DFT results

r2SCAN, with faces that a learned potential relaxed and DFT didn't run on Mn4SiBi2 (space group I4/mcm) finished: 5 nm particle formation energy from slabs optimized with a machine learning potential rather than DFT = 0.086 eV per atom